r²SCAN+rVV10 run on Ge(111):H (1 H per top Ge), etch step (*Ge)3GeH + N2O(g) → (*Ge)2GeH-O-*Ge + N2(g) (N2O inserting O into the Ge-Ge back bond), 1.25 nm² cell finished: ΔE_ZPE, adsorbed reactant to TS = -0.09 eV, ZPE correction to the transition-state energy relative to the separated reactants = -0.07 eV, zero-point energy term in the adsorption energy of the pre-reaction complex = 0.02 eV, ΔZPE of reaction (isolated reactants to isolated products) = -0.06 eV
r²SCAN+rVV10 run on NH2/NH-terminated a-Si3N4 (4.3 NH2 nm⁻², 4.3 NH nm⁻²), etch step (*N)3SiF + HF(g) + HF(g) → (*N)2SiF2 + *NH + HF(g) (HF breaking the Si-N back bond, with a second HF as the proton's relay), at the Si that starts bonded to F at 1.60, N at 1.73, N at 1.76 and N at 1.78 Å, whose 1.78 Å bond breaks, 1.16 nm² cell (remark: a proton is already shared or passed in the adsorbed state; one patch of a glass that a learned potential made; one site of one small amorphous model; the surface is metastable, as it has a lower form) finished: ΔE_ZPE, adsorbed reactant to TS = -0.07 eV, zero-point energy correction to the co-adsorption energy of the two reactant molecules = 0.21 eV
r²SCAN+rVV10 run on 2×1-reconstructed Si(100) surface with each dimer atom capped by a single hydrogen atom, reaction Si-H* + P(NMe2)3 → Si-P(NMe2)2* + HNMe2 (ligand exchange on a hydrogen-ended surface), 1.18 nm² cell finished: change in zero-point energy from the adsorbed initial state to the transition state = 0.09 eV, zero-point energy correction to the transition-state energy relative to the separated reactants = 0.08 eV, ZPE(adsorbed pre-reaction complex) − ZPE(separated reactants) = -0.01 eV, ΔZPE (separated reactants → separated products) = 0.05 eV
r²SCAN+rVV10 run on α-cristobalite SiO2(101) at a hydroxyl coverage of 4.9 nm⁻² (one OH per silanol Si), reaction O-H* + SnEt4 → O-SnEt3* + C2H6 (first ligand exchange), 1.63 nm² cell finished: change in zero-point energy from the adsorbed initial state to the transition state = -0.11 eV, zero-point energy correction to the transition-state energy relative to the separated reactants = -0.11 eV, ZPE(adsorbed pre-reaction complex) − ZPE(separated reactants) = 0.00 eV, ΔZPE (separated reactants → separated products) = -0.01 eV
r²SCAN+rVV10 run on fluorinated α-Al2O3(0001), with 10.2 F per nm², ligand transfer F* + CCl4 → Cl* + CFCl3, which hands Cl to a top Al atom (originally bonded to 2 O and 2 F), 1.37 nm² cell (remark: the starting site has a lower form) finished: ZPE(TS) − ZPE(adsorbed state) = -0.02 eV, zero-point energy correction to the transition-state energy, relative to the separated reactants = 0.00 eV, zero-point energy change upon adsorption prior to reaction = 0.02 eV, ΔZPE of reaction (separated reactants → separated products) = 0.02 eV